Simulation summary

Within PBE, Au1 Pd1 Pt2 (space group Pmm2) is found to have a volume of 16.1 Å³/atom.
The (100) facet of rutile VO<sub>2</sub> (space group P4<sub>2</sub>/mnm) (4.5-Å-thick slab) was studied in PBEsol, where its work function equals 5.45 eV. Experimentally, VO2 (P21/c) has a work function of 4.81 eV.